First-principles data

According to GGA-PBEsol, zinc blende ZnS (F-43m, no. 216) (under biaxial strain of +0.8% in the (001) plane) (remark: doubtful) has an average in-plane stress (σ_xx + σ_yy)/2 (tensile > 0) of 0.516 GPa. According to PBE+D3(BJ), CaCuO2 (P4/mmm) (+2% biaxial strain in the (100) plane) (remark: doubtful) has an average in-plane stress (σ_xx + σ_yy)/2 (tensile > 0) of 4.091 GPa. According to rev-vdW-DF2, GaAlO3 (R3m, no. 160) (under biaxial strain of +1% in the (0001) plane) (remark: doubtful) has an average in-plane stress (σ_xx + σ_yy)/2 (tensile > 0) of 0.505 GPa. At the GGA-PBEsol level, ZnTe (zinc telluride) (under biaxial strain of +1% in the (001) plane) (remark: doubtful) shows an average in-plane stress (σ_xx + σ_yy)/2 (tensile > 0) of 0.533 GPa. At the GGA-PBEsol level, B2 MgAg (Pm-3m, no. 221) (under biaxial strain of +3% in the (001) plane) (remark: doubtful: the k-mesh, or the interpolation on it, may be too coarse) shows an average in-plane stress (σ_xx + σ_yy)/2 (tensile > 0) of 2.690 GPa. According to r²SCAN, NaPF6 (sodium hexafluorophosphate) (Fm-3m, no. 225) (under biaxial strain of +3% in the (001) plane) has an average in-plane stress (σ_xx + σ_yy)/2 (tensile > 0) of 1.810 GPa.